vdW-DF predicts that Zn3Ge3P4I4 (space group Imm2) has a density of states within about 0.4 eV of the Fermi level of 0.311 states/eV per atom. r2SCAN meta-GGA gives chromium monosilicide (space group P63/mmc) (spin-restricted) a density of states within about 0.4 eV of the Fermi level of 0.988 states/eV per atom. GGA-PBEsol predicts that RuMo2Pd (space group P4/mmm) has a density of states within about 0.4 eV of the Fermi level of 1.015 states/eV per atom. GGA-PBEsol gives InBiGaAlSb4 (space group Aem2) (-2% (100) biaxial strain) a density of states within about 0.4 eV of the Fermi level of 0.277 states/eV per atom, an energy relative to the unstrained cell of 4.881 meV/atom and a mean in-plane stress, positive in tension of -1.061 GPa.